{"formula": "trigonal ordered WSe1.5Te0.5", "sg": "P-3m1, #164", "case": "Cl at the Se position (Cl_Se) (site 1 of 3), site fraction 1/18", "xc": "GGA-PBEsol", "remark": "doubtful: it includes the strain energy of another functional's geometry", "ΔE_sub [eV]": 1.07}
{"formula": "tetragonal NiCo2S4", "sg": "I4_1/amd, #141", "case": "Si at the Co position (Si_Co), site fraction 1/8", "xc": "r²SCAN", "ΔE_sub [eV]": -0.27}
{"formula": "orthorhombic Zr2TaNb5N5", "sg": "Pmm2, #25", "case": "Sb at the Nb position (Sb_Nb) (site 4 of 5), site fraction 1/10", "xc": "GGA-PBEsol", "ΔE_sub [eV]": 4.33}
{"formula": "rhombohedral LiGaS2", "sg": "R3m, #160", "case": "Hg at the Li position (Hg_Li), site fraction 1/7", "xc": "MACE-MPA-0+D3(BJ) (machine-learned potential)", "ΔE_sub [eV]": 2.23}